Within CCSD(T)//ωB97X-D3(BJ), gaseous RuH2Cl2 (name: dichlorodihydridoruthenium) (remark: not checked against measurements) is found to have an IE_v of 10.07 eV, an adiabatic ionization potential with rearrangement of the cation of 9.11 eV, a vertical first electron affinity of 2.43 eV, an adiabatic electron affinity of 2.69 eV and a vertical detachment energy of the anion of 2.94 eV.

Within r2SCAN-D4//ωB97X-D3(BJ), gaseous MoO2Cl (name: chlorodioxomolybdenum) (remark: not checked against measurements) is found to have an IE_v of 9.51 eV, an adiabatic ionization potential of 9.22 eV and a vertical first electron affinity of 1.97 eV.

gaseous SiF3(StBu) (name: (tert-butanethiolato)trifluorosilane) was studied in PBE0-D3(BJ)//ωB97X-D3(BJ) (remark: not checked against measurements), where its IE_v equals 9.68 eV, its adiabatic ionization potential equals 9.25 eV, its adiabatic electron affinity (optimised anion fragmented but still loosely held together) equals 0.99 eV and its VDE of the anionic complex of weakly interacting fragments equals 3.48 eV.

gaseous SnH3(vinyl) (name: trihydrido(vinyl)tin) was studied in CCSD(T)//ωB97X-D3(BJ) (remark: not checked against measurements), where its IE_v equals 10.31 eV and its adiabatic ionization potential with rearrangement of the cation equals 7.84 eV.

gaseous BH(NEt2) (name: (diethylamido)hydridoboron) was studied in PBE0-D3(BJ)//ωB97X-D3(BJ) (remark: not checked against measurements), where its IE_v equals 7.44 eV and its adiabatic ionization potential equals 6.13 eV.

Within PBE0-D3(BJ)//ωB97X-D3(BJ), gaseous Co(allyl)(CO)3 (name: (allyl)tricarbonylcobalt) (remark: not checked against measurements; the double hybrid and the other functionals disagree) is found to have an IE_v of 7.60 eV, an adiabatic ionization potential of 6.99 eV and an adiabatic EA (anion rearranges during geometry optimization) of 0.86 eV.

Within r2SCAN-D4//ωB97X-D3(BJ), gaseous GaMe(OiPr) (name: isopropoxo(methyl)gallium) (remark: not checked against measurements) is found to have an IE_v of 7.33 eV, an adiabatic ionization potential of 6.41 eV, a vertical first electron affinity of 0.84 eV, an adiabatic electron affinity of 1.40 eV and a vertical detachment energy of the anion of 1.67 eV.

gaseous SbCl2Br (name: bromodichloroantimony) was studied in CCSD(T)//ωB97X-D3(BJ) (remark: not checked against measurements), where its IE_v equals 10.33 eV, its adiabatic ionization potential equals 10.07 eV, its vertical first electron affinity equals 0.48 eV, its adiabatic electron affinity equals 1.88 eV and its vertical detachment energy of the anion equals 3.61 eV.

Within ωB97M-V//ωB97X-D3(BJ), gaseous MoO(OEt) (name: ethoxooxomolybdenum) (remark: not checked against measurements) is found to have an IE_v of 7.66 eV, an adiabatic ionization potential of 7.52 eV, a vertical first electron affinity of 0.95 eV, an adiabatic electron affinity of 1.04 eV and a vertical detachment energy of the anion of 1.06 eV.

gaseous ZnCl(OCH2CF3) (name: chloro(2,2,2-trifluoroethoxo)zinc) was studied in ωB97M-V//ωB97X-D3(BJ) (remark: not checked against measurements), where its IE_v equals 10.71 eV, its adiabatic ionization potential equals 10.25 eV, its adiabatic electron affinity equals 1.11 eV and its vertical detachment energy of the anion equals 2.62 eV.

Within PBE0-D3(BJ)//ωB97X-D3(BJ), gaseous IrO2I (name: iododioxoiridium) (remark: not checked against measurements) is found to have an IE_v of 9.68 eV, an adiabatic ionization potential of 9.63 eV and an adiabatic electron affinity of 2.58 eV.

Within PBE0-D3(BJ)//ωB97X-D3(BJ), gaseous Ti(C5Me5)(OMe) (name: methoxo(pentamethylcyclopentadienyl)titanium) (remark: not checked against measurements) is found to have an IE_v of 5.53 eV, an adiabatic ionization potential of 5.44 eV and a vertical first electron affinity of 0.03 eV.

Within CCSD(T)//ωB97X-D3(BJ), gaseous SiH2FCl (name: chlorofluorosilane) is found to have an IE_v of 12.12 eV and an adiabatic ionization potential of 11.68 eV.

gaseous SeO (name: selenium monoxide) was studied in PBE0-D3(BJ)//ωB97X-D3(BJ) (remark: not checked against measurements), where its IE_v equals 10.23 eV, its adiabatic ionization potential equals 10.14 eV, its vertical first electron affinity equals 1.25 eV and its vertical detachment energy of the anion equals 1.51 eV.

gaseous Ru(PhEt)(dmbd) (name: (2,3-dimethylbutadiene)(ethylbenzene)ruthenium) was studied in B2GP-PLYP-D3(BJ)//ωB97X-D3(BJ) (remark: not checked against measurements), where its IE_v equals 6.94 eV and its adiabatic ionization potential equals 6.37 eV.

gaseous GaMeEt (name: ethyl(methyl)gallium) was studied in B2GP-PLYP-D3(BJ)//ωB97X-D3(BJ) (remark: not checked against measurements), where its IE_v equals 6.85 eV, its adiabatic ionization potential equals 5.80 eV, its vertical first electron affinity equals 0.58 eV, its adiabatic electron affinity equals 0.96 eV and its vertical detachment energy of the anion equals 1.23 eV.